Computed values

formula & symmetry & system & functional & mean atomic volume [Å³ per atom] \\
\hline
Au₇Zn & P2/m, No. 10 & -0.75% uniaxial strain along [010] & MACE-MPA-0 (machine-learned potential) & 17.7 \\
BaSrHfSnO₆ & Pmmm, No. 47 & +0.8% uniaxial strain along [010] & PET-OMAD-S (machine-learned potential) & 13.9 \\